[HSE] (100) Sc2Mn2Ga2C surface [C2/m], 13.0 Å film (remark: doubtful: it includes the strain energy of another functional's geometry): surface formation energy = -1.19 J m-2